Computed values

a-SiO2 with a surface OH coverage of 4.1 per nm², reaction O-H* + HfCl4 → O-HfCl3* + HCl at a full inhibitor layer of methanesulfonic acid (bound by MeSO3H + OH* → CH3SO3* + H2O; 3.4 per nm²), less one molecule per cell,, 1.45 nm² cell by HSE06-D3(BJ)//r²SCAN+rVV10 (remark: not checked against measurements; one patch of a glass that a learned potential made; the slab has a lower form) → transition-state energy (relative to the separated reactants) -0.38 eV, activation barrier (from the adsorbed state) 0.88 eV, shift of the transition-state energy by the inhibitor (inhibited less uninhibited surface, each at its best site) 0.35 eV, reaction energy (from the separated reactants to the adsorbed products) -0.56 eV, reaction energy (from the separated reactants to the separated products) -0.56 eV